DFT results

r²SCAN+SOC run on BaSrCa2Sb2 [No. 107] finished: excess enthalpy over a mechanical mixture of I4/mmm SrCaSb and I4/mmm BaCaSb = 6.194 meV per atom